Calculated properties

When neutral V_C in HfNbCN (R3m, #160) (28-atom supercell, referenced to the pure elements) is calculated with DFT (LDA) (remark: doubtful: it includes the strain energy of another functional's geometry), the ΔE_f is 1.8 eV. When a neutral Nb vacancy in HfTaNbN3 (P21/m) (24-atom cell, from the pure elements) is calculated with PET-OMAD-S (machine-learned potential), the ΔE_f is 0.5 eV. When a neutral P vacancy (site 1 of 3) in Ga5AlP3As3 (Pm) (24-atom cell, from the pure elements) is calculated with RPBE+D3 (remark: doubtful: it includes the strain energy of another functional's geometry), the ΔE_f is 3.5 eV. When neutral Sn_S (site 1 of 4) in NbW₂SnS₈ (niobium tungsten tin sulfide) (P6̄m2, #187) (36-atom supercell, referenced to the pure elements) is calculated with r2SCAN+rVV10, the ΔE_f is 3.1 eV. We ran DFT-PBE on neutral V_Ga (site 3 of 4) in InGa₄P₃As₂ (Cm, #8) (30-atom supercell, referenced to the pure elements) (remark: doubtful) and found that its ΔE_f is 3.1 eV. We ran r2SCAN+rVV10 on neutral V_Rh in IrRh₄Al₅ intermetallic (P4/m, #83) (30-atom supercell, referenced to the pure elements) (remark: doubtful: it includes the strain energy of another functional's geometry) and found that its ΔE_f is 2.2 eV. We ran DFT-r2SCAN on neutral Cuᵢ in HfZrTi₂O₈ (hafnium zirconium titanium oxide) (P2, #3) (36-atom supercell, referenced to the pure elements) (remark: doubtful: it includes the strain energy of another functional's geometry) and found that its ΔE_f is 2.4 eV. We ran PBE+D3(BJ) on neutral V_Se (site 4 of 5) in Pt₃TeSe₅ (Cm, #8) (27-atom supercell, referenced to the pure elements) and found that its ΔE_f is 2.4 eV. We ran DFT (LDA) on a neutral Sn vacancy in SnTe (R-3m) (under +0.75% of biaxial strain in the (0001) plane, 32-atom cell, Te-rich) and found that its ΔE_f is 0.6 eV. When neutral V_S (next to 3 Mo) in TaMo₃S₆Se₂ (Imm2, #44) (24-atom supercell, referenced to the pure elements) is calculated with PBE+D3(BJ), the ΔE_f is 3.5 eV. We ran DFT-PBEsol on neutral Oᵢ in Sc₃AlN₄ (scandium aluminum nitride) (Pm3̄m, #221) (32-atom supercell, referenced to the pure elements) and found that its ΔE_f is 1.1 eV. When neutral V_Se (site 2 of 2) in Cd₄SSe₂Te (P3m1, #156) (32-atom supercell, referenced to the pure elements) is calculated with r2SCAN+D3(BJ) (remark: doubtful: it includes the strain energy of another functional's geometry), the ΔE_f is 3.4 eV. When neutral V_In (site 2 of 2) in bixbyite In₂O₃ (Ia3̄, #206) (In-rich limit, 40-atom supercell) is calculated with DFT-PBEsol (remark: doubtful: it includes the strain energy of another functional's geometry), the ΔE_f is 9.0 eV. We ran MACE-MPA-0 (machine-learned potential) on neutral Sn_Pb in PbSnTe₂ (lead tin telluride) (P1̄, #2) (32-atom supercell, referenced to the pure elements) and found that its ΔE_f is 0.3 eV. We ran optB88-vdW on a neutral O vacancy (next to 1 O, 1 Pb and 2 Ru) in PbRu3O8 (Cmmm) (24-atom cell, from the pure elements) and found that its ΔE_f is 2.4 eV. When neutral Oᵢ in 2H-Ge (+1.2% biaxial (0001) strain, 36-atom supercell, elemental reference states) is calculated with MACE-MPA-0 (machine-learned potential), the ΔE_f is -1.4 eV.